Compound & Symmetry & Functional & Average electron effective mass [m_0] \\
\hline
ordered Na0.75Li0.25I & P-43m & PW91 & 0.36 \\